Simulation summary

r²SCAN+rVV10 gives a shorted capacitor of tetragonal (P4mm) PbZr0.5Ti0.5O3 (001) between Ru(0001) electrodes (11 cation planes thick, ending in (Zr,Ti)O2, ordered alloy, hcp Ru strained to fit the film, abrupt single-domain model, at the interface that the polarization points away from) (remark: not checked against measurements) a number of contacts per unit area between film Ti and electrode Ru atoms of 12.6 per nm², a shortest contact distance between film Ti and electrode Ru atoms of 2.71 Å and a mean contact distance d(Ti_film–Ru_electrode) of 3.15 Å.